First-principles data

PET-OMAD-S (machine-learned potential) run on Na3BrI2 (space group P-3m1), +3% biaxial strain in the (0001) plane finished: average volume per atom = 31.5 Å³ per atom
GFN1-xTB (tight binding) run on TiO2 (space group P6222, No. 180), +4.5% shear strain between [1-100] and [11-20] finished: energy difference ΔE with respect to the unstrained lattice = 2.061 meV/atom, shear stress τ = 0.862 GPa